Calculated properties

formula	space group	method	result
C12H13NO3	P21	r²SCAN+rVV10	electron mass (along b) 2.3 m_e; electron mass (along a) 14 m_e
ZrWMoO₈	P3m1, No. 156	r²SCAN+rVV10	electron mass (in the ab plane) 0.72 m_e; electron mass (along c) 6.9 m_e